Simulation summary

According to GGA-PBEsol, a neutral O interstitial in monoclinic Pd₂Cu₃ in C2/m (30-atom cell, Cu-rich) has a defect formation enthalpy ΔHf of 0.44 eV.
At the LDA level, the (100) surface of Cs2TiClBr5 in I4mm (7.5 Å film) shows an E_vac − E_CBM of 4.90 eV.
At the HSE level, Cd substituting for Zn in tetragonal SrPt₂ZnIn in I-4m2 (1 in 5) shows a mean density of states in a window of roughly ±0.4 eV centred on EF of 0.358 states/eV per atom.
According to r²SCAN, the hexagonal AgAlO₂ (10-10) surface in P6₃/mmc (5.0 Å film) has a γ_surf of 0.98 J m-2.
According to HSE, trigonal CsKCd₂Sb₂ in P-3m1 has a theoretical width of the largest electronic gap close to EF of 0.742 eV and a theoretical occupied-unoccupied gap of 0.742 eV.
According to GGA-PBEsol, the rhombohedral Bi₂SbTe (11-20) surface in R-3m (11.5 Å film) (remark: doubtful) has a mean density of states in a window of roughly ±0.2 eV centred on EF of 0.248 states/eV per atom.
According to HSE, the trigonal Nb₂V₂CN₃ (11-20) surface in P3m1 (4.3 Å film) (remark: doubtful: it includes the strain energy of another functional's geometry) has a γ_surf of 2.81 J m-2.
At the r2SCAN+SOC level, the (001) surface of ZrGe3 in Cmcm (11.5 Å film) shows a theoretical Eg of 0.00 eV.
According to GGA-PBEsol, monoclinic Hf₂RuAu₆ in C2/m has a mean density of states in a window of roughly ±0.2 eV centred on EF of 0.364 states/eV per atom.
According to LDA, a neutral C vacancy in hexagonal Sc₄CuC₂Sb in P-6m2 (32-atom cell) has a mean density of states in a window of roughly ±0.4 eV centred on EF of 0.608 states/eV per atom.
According to r2SCAN+SOC, a neutral La vacancy in tetragonal LaTa₂Ru₃ in P4/mmm (24-atom cell) has a mean density of states in a window of roughly ±0.4 eV centred on EF of 0.568 states/eV per atom.
According to rev-vdW-DF2, a sheet of rhombohedral BiSbSeTe₂ in R3m (1 layer) has a CBM effective mass of 0.10 m₀.
According to r²SCAN, A15 Ta₃Pt has a Voigt–Reuss–Hill shear modulus of 107.2 GPa, a Young's modulus (Voigt–Reuss–Hill average) of 280.0 GPa, a single-crystal elastic constant C11 of 462.1 GPa, a single-crystal elastic constant C12 of 130.1 GPa, a single-crystal elastic constant C44 of 79.40 GPa and a Voigt-Reuss-Hill Poisson ratio ν_VRH of 0.306.
At the GGA-PBEsol level, 15R-ZnS shows a unit-cell parameter a of 3.787 Å and a lattice parameter c of 46.47 Å. In the lab, it shows a = 3.83, c = 46.84 Å (15R).
At the r2SCAN+rVV10 level, Pb substituting for Cu in monoclinic Ba₂Cu₂SSe₂ in C2/m (1 in 8) shows a total magnetic moment per cell of 1 μ_B and a largest atomic spin magnetic moment of 0.158 μ_B.
At the r2SCAN+D3(BJ)+SOC level, a sheet of rhombohedral MoSSe in R3m (2 layers) shows a CBM effective mass of 0.48 m₀.